| crystal | case | method | remark | result |
|---|---|---|---|---|
| gaseous Si(SiH3)F2 | name: difluoro(silyl)silicon | binary-encounter-Bethe (BEB) theory on G0W0 levels//ωB97X-D3(BJ) | this method missed its lab check | peak total electron-impact ionization cross section 9.34 Å² |
| gaseous Cr(CO)5(PF3) | name: pentacarbonyl(trifluorophosphine)chromium | binary-encounter-Bethe (BEB) theory on Hartree-Fock orbitals with an ωB97M-V threshold | not checked against measurements; its ionization threshold is unsure | peak total electron-impact ionization cross section 20.2 Å²; electron energy at the peak of the ionization cross section 106 eV |
| gaseous SeMe(NiPr2) | name: (diisopropylamido)(methyl)selenium | binary-encounter-Bethe (BEB) theory on Hartree-Fock orbitals with an ωB97M-V threshold | this method missed its lab check | peak total electron-impact ionization cross section 25.3 Å² |
| gaseous MoH(CO) | name: carbonylhydridomolybdenum | binary-encounter-Bethe (BEB) theory on G0W0 levels//ωB97X-D3(BJ) | not checked against measurements | peak total electron-impact ionization cross section 9.86 Å²; electron energy at the peak of the ionization cross section 70 eV |
| gaseous BCl2(NCO) | name: dichloro(isocyanato)borane | binary-encounter-Bethe (BEB) theory on G0W0 levels//ωB97X-D3(BJ) | this method missed its lab check | peak total electron-impact ionization cross section 12.4 Å² |
| gaseous BMe(OMe) | name: methoxo(methyl)boron | binary-encounter-Bethe (BEB) theory on Hartree-Fock orbitals with an ωB97M-V threshold | this method missed its lab check | peak total electron-impact ionization cross section 9.08 Å² |
| gaseous BMe2(NCO) | name: (isocyanato)dimethylborane | binary-encounter-Bethe (BEB) theory on Hartree-Fock orbitals with an ωB97M-V threshold | this method missed its lab check | peak total electron-impact ionization cross section 11.3 Å² |
| gaseous HfCpBr | name: bromo(cyclopentadienyl)hafnium | binary-encounter-Bethe (BEB) theory on G0W0 levels//ωB97X-D3(BJ) | not checked against measurements; a ground state's spin is unsure; spin-contaminated | peak total electron-impact ionization cross section 22.0 Å²; electron energy at the peak of the ionization cross section 64 eV |
| gaseous GaH(OtBu) | name: (tert-butoxo)hydridogallium | binary-encounter-Bethe (BEB) theory on G0W0 levels//ωB97X-D3(BJ) | this method missed its lab check | peak total electron-impact ionization cross section 17.1 Å² |
| gaseous MoOF3 | name: trifluorooxomolybdenum | binary-encounter-Bethe (BEB) theory on G0W0 levels//ωB97X-D3(BJ) | not checked against measurements | peak total electron-impact ionization cross section 9.12 Å²; electron energy at the peak of the ionization cross section 109 eV |
| gaseous ZrF2(NH2) | name: amidodifluorozirconium | binary-encounter-Bethe (BEB) theory on G0W0 levels//ωB97X-D3(BJ) | not checked against measurements | peak total electron-impact ionization cross section 9.83 Å²; electron energy at the peak of the ionization cross section 88 eV |
| gaseous CH2Ph | name: benzyl radical | binary-encounter-Bethe (BEB) theory on G0W0 levels//ωB97X-D3(BJ) | this method missed its lab check | peak total electron-impact ionization cross section 17.0 Å² |
| gaseous SiF3I | name: trifluoroiodosilane | binary-encounter-Bethe (BEB) theory on G0W0 levels//ωB97X-D3(BJ) | this method missed its lab check | peak total electron-impact ionization cross section 10.1 Å² |
| gaseous InBr3(SMe2) | name: tribromo(dimethyl sulfide)indium | binary-encounter-Bethe (BEB) theory on Hartree-Fock orbitals with an ωB97M-V threshold | this method missed its lab check | peak total electron-impact ionization cross section 24.3 Å² |
| gaseous AlMe3(PMe3) | name: trimethyl(trimethylphosphine)aluminium | binary-encounter-Bethe (BEB) theory on Hartree-Fock orbitals with an ωB97M-V threshold | this method missed its lab check | peak total electron-impact ionization cross section 24.8 Å² |
| gaseous ZnCl(hmds) | name: (bis(trimethylsilyl)amido)chlorozinc | binary-encounter-Bethe (BEB) theory on Hartree-Fock orbitals with an ωB97M-V threshold | this method missed its lab check | peak total electron-impact ionization cross section 30.2 Å² |
| gaseous SiF4(NHMe2) | name: (dimethylamine)tetrafluorosilicon | binary-encounter-Bethe (BEB) theory on G0W0 levels//ωB97X-D3(BJ) | this method missed its lab check | peak total electron-impact ionization cross section 14.6 Å² |
| gaseous InCl3(OH2) | name: aquatrichloroindium | binary-encounter-Bethe (BEB) theory on G0W0 levels//ωB97X-D3(BJ) | this method missed its lab check | peak total electron-impact ionization cross section 16.4 Å² |
| gaseous WCl5(thf) | name: pentachloro(tetrahydrofuran)tungsten | binary-encounter-Bethe (BEB) theory on Hartree-Fock orbitals with an ωB97M-V threshold | not checked against measurements; its ionization threshold is unsure | peak total electron-impact ionization cross section 29.6 Å²; electron energy at the peak of the ionization cross section 76 eV |
| gaseous ZnPh2 | name: diphenylzinc | binary-encounter-Bethe (BEB) theory on Hartree-Fock orbitals with an ωB97M-V threshold | this method missed its lab check | peak total electron-impact ionization cross section 27.9 Å² |
| gaseous VO(OEt)3 | name: triethoxooxovanadium | binary-encounter-Bethe (BEB) theory on G0W0 levels//ωB97X-D3(BJ) | not checked against measurements | peak total electron-impact ionization cross section 27.9 Å²; electron energy at the peak of the ionization cross section 82 eV |
| gaseous [InCl3]2 | name: indium trichloride dimer | binary-encounter-Bethe (BEB) theory on G0W0 levels//ωB97X-D3(BJ) | this method missed its lab check | peak total electron-impact ionization cross section 26.4 Å² |
| gaseous WCl3Br | name: bromotrichlorotungsten | binary-encounter-Bethe (BEB) theory on G0W0 levels//ωB97X-D3(BJ) | not checked against measurements | peak total electron-impact ionization cross section 19.5 Å²; electron energy at the peak of the ionization cross section 66 eV |
| gaseous BBr3 | name: boron tribromide | binary-encounter-Bethe (BEB) theory on G0W0 levels//ωB97X-D3(BJ) | this method missed its lab check | peak total electron-impact ionization cross section 14.2 Å² |
| gaseous TaO2Br | name: bromodioxotantalum | binary-encounter-Bethe (BEB) theory on G0W0 levels//ωB97X-D3(BJ) | not checked against measurements | peak total electron-impact ionization cross section 11.7 Å²; electron energy at the peak of the ionization cross section 78 eV |
| gaseous SiCl4(NHMe2) | name: tetrachloro(dimethylamine)silicon | binary-encounter-Bethe (BEB) theory on G0W0 levels//ωB97X-D3(BJ) | this method missed its lab check | peak total electron-impact ionization cross section 25.2 Å² |
| gaseous Co(C2H4) | name: (ethylene)cobalt | binary-encounter-Bethe (BEB) theory on G0W0 levels//ωB97X-D3(BJ) | not checked against measurements; a ground state's spin is unsure; spin-contaminated | peak total electron-impact ionization cross section 10.7 Å²; electron energy at the peak of the ionization cross section 82 eV |
| gaseous Ge(OH)(dmamp) | name: (1-dimethylamino-2-methyl-2-propoxo)(hydroxo)germanium | binary-encounter-Bethe (BEB) theory on G0W0 levels//ωB97X-D3(BJ) | this method missed its lab check | peak total electron-impact ionization cross section 27.1 Å² |
| gaseous ZnCl2(NCMe) | name: (acetonitrile)dichlorozinc | binary-encounter-Bethe (BEB) theory on Hartree-Fock orbitals with an ωB97M-V threshold | this method missed its lab check | peak total electron-impact ionization cross section 14.9 Å² |
| gaseous PF2 | name: phosphorus difluoride | binary-encounter-Bethe (BEB) theory on G0W0 levels//ωB97X-D3(BJ) | this method missed its lab check | peak total electron-impact ionization cross section 5.27 Å² |
| gaseous AlCl3(OH2) | name: aquatrichloroaluminium | binary-encounter-Bethe (BEB) theory on Hartree-Fock orbitals with an ωB97M-V threshold | this method missed its lab check | peak total electron-impact ionization cross section 13.8 Å² |
| gaseous AsO2(OH) | name: hydroxodioxoarsenic | binary-encounter-Bethe (BEB) theory on Hartree-Fock orbitals with an ωB97M-V threshold | this method missed its lab check | peak total electron-impact ionization cross section 6.87 Å² |